Computed values

Q: What does r2SCAN+U give for MnGeF6 (Fm-3m, #225)?
A: The D_calc is 3.38 g/cm^3 and the E_hull (compound itself excluded from the hull) is 17 meV/atom.

Task: estimate the r²SCAN result for ZrSrGeO5 (C2/c, #15).
Answer: D_calc 4.86 g/cm^3, E_hull (compound itself excluded from the hull) -7 meV/atom and energy of cohesion 6.15 eV atom⁻¹

Q: What does OFR2 give for FeMnSi2 (P21, #4)?
A: The D_calc is 6.34 g/cm^3 and the density of states at the Fermi level is 0.49 per eV per atom.

Task: estimate the r²SCAN result for Hf2Te (P63/mmc, #194).
Answer: D_calc 11.41 g/cm^3, E_hull (compound itself excluded from the hull) 85 meV/atom, energy of cohesion 5.49 eV atom⁻¹ and density of states at the Fermi level 0.35 per eV per atom